DFT results

NbAlN₂ [P3m1] by DFT-LDA → density of states N(E) averaged over approximately EF ± 0.2 eV 0.441 states/eV per atom, mean magnitude of the group velocity on the Fermi surface 3.093 10⁵ m/s
AlBNP [Pmm2], -3% biaxial strain in the (010) plane, other dimensions held by DFT (PBEsol) → density of states N(E) averaged over approximately EF ± 0.2 eV 0.159 states/eV per atom, mean magnitude of the group velocity on the Fermi surface 8.744 10⁵ m/s, ΔE vs. the undeformed cell 22.62 meV atom⁻¹, average in-plane normal stress (+ tensile, − compressive) -11.57 GPa